Calculated properties

monoclinic Ga$_{2}$O$_{3}$, Fe at the Ga position paired with Zr at the Ga position, defect charge +1, S = 5/2, Ga positions (6 × O, d$_{avg}$ = 2.00 Å) and (6 × O, d$_{avg}$ = 2.00 Å), ~C1 point symmetry
functional: DD-PBE0 on HSE06 geometries
total net spin on iron atoms: 4.32 electrons
total net spin on gallium atoms: 0.03 electrons
total net spin on oxygen atoms: 0.65 electrons
total net spin on zirconium atoms: 0.00 electrons